Simulation summary

L12 FeNi3 in Pm-3m, cubic was studied in PBEsol, where its magnetization M equals 1.2 μ_B/atom. As measured, it has a saturation moment per atom of 1.2 μB (Cu3Au type, ordered, approximate).

Within HSE06+D3(BJ), hexagonal Gd2O3 is found to have a magnetization M of 2.8 μ_B/atom.

Fe3Co2Ir2In in Pmmm was studied in PBE, where its magnetization M equals 1.6 μ_B/atom.

Within PBEsol, a rhombohedral PdNi(10-10) slab in R-3m, rhombohedral (thickness t = 6.1 Å) is found to have a magnetization M of 0.6 μ_B/atom.

Within revPBE, a rutile VO2(001) slab (thickness t = 7.0 Å) is found to have a magnetization M of 0.2 μ_B/atom.

Within PBEsol, the (100) surface of Co3Pd in Imm2 (5.1 Å film) is found to have a magnetization M of 1.4 μ_B/atom.

Within PBEsol, an orthorhombic FeB(001) slab in Cmcm, orthorhombic (thickness t = 4.4 Å) is found to have a magnetization M of 0.8 μ_B/atom.